DFT results

Within r2SCAN+U, the (11-20) facet of iron indium fluoride FeInF6 [R-3] is found to have a γ_surf of 0.81 J m-2.
Within r²SCAN, the (100) facet of Fe2MnAl intermetallic [I4/mmm] is found to have a γ_surf of 1.94 J m-2.
The (0001) surface of MnAl5 [P-62m] was studied in r²SCAN, where its γ_surf equals 1.04 J m-2.
The (001) facet of ordered ZnGeAs0.5P1.5 [C2] was studied in r²SCAN, where its γ_surf equals 0.86 J m-2.